compound  case  functional  remark  total energy minus that of the AbA BcA-stacked structure [meV per unit cell]  interlayer distance between facing atomic planes [angstrom]
parallel bilayer of MgCl2 on H-MoTe2 in AbA CaB stacking  sites lettered from the bottom, anions in capitals, strained to a common lattice  rev-vdW-DF2  not checked against measurements; sensitive to the choice of valence shells  8.05  3.460